Computed values

Ra2MgBi2 (Ibam) was studied in r2SCAN+rVV10, where its minimum magnesium–bismuth bond distance d_min equals 2.95 Å and its minimum radium–magnesium bond distance d_min equals 3.66 Å.
CaNpCl6 (C2/m) was studied in r2SCAN+rVV10, where its minimum neptunium–chlorine bond distance d_min equals 2.60 Å and its minimum calcium–chlorine bond distance d_min equals 2.72 Å.